[r2SCAN+rVV10 with HSE06 band edges] trigonal La2O3 (0001)/tetragonal TlInSe2 (100) heterointerface, coincidence cell 2: Ev(La2O3) - Ev(TlInSe2) = -1.61 eV, Ec(La2O3) - Ec(TlInSe2) = 2.72 eV
[r2SCAN+rVV10 with HSE06 band edges] cubic GaP (111)B/tetragonal TeO2 (110) heterointerface: Ev(GaP) - Ev(TeO2) = 2.11 eV, Ec(GaP) - Ec(TeO2) = 0.194 eV
[r2SCAN+rVV10 with HSE06 band edges] orthorhombic Sb2Se3 (100)/orthorhombic FeP2 (101) heterointerface: Ev(Sb2Se3) - Ev(FeP2) = -0.204 eV, Ec(Sb2Se3) - Ec(FeP2) = -0.478 eV
[r2SCAN+rVV10 with HSE06 band edges] tetragonal BaSrTi2O6 (110) [perovskite (100)]/cubic Ba2MgWO6 (100) heterointerface: Ev(BaSrTi2O6) - Ev(Ba2MgWO6) = 0.485 eV, Ec(BaSrTi2O6) - Ec(Ba2MgWO6) = -0.499 eV
[r2SCAN+rVV10 with HSE06 band edges] cubic Xe (110)/monoclinic YTaO4 (11-1) heterointerface, coincidence cell 3: Ev(Xe) - Ev(YTaO4) = 0.147 eV, Ec(Xe) - Ec(YTaO4) = 1.48 eV
[r2SCAN+rVV10 with HSE06 band edges] tetragonal BiOI (001)/tetragonal SrWO4 (001) heterointerface: Ev(BiOI) - Ev(SrWO4) = 1.21 eV, Ec(BiOI) - Ec(SrWO4) = -2.73 eV
[r2SCAN+rVV10 with HSE06 band edges] I-42d AgGaTe2(101) on Fd-3m Si(100), fit 2: Ev(AgGaTe2) - Ev(Si) = -0.149 eV, Ec(AgGaTe2) - Ec(Si) = -0.206 eV
[r2SCAN+rVV10 with HSE06 band edges] P21/m ZrSe3(001) on Pbcn CaNb2O6(010): Ev(ZrSe3) - Ev(CaNb2O6) = 2.67 eV, Ec(ZrSe3) - Ec(CaNb2O6) = -1.67 eV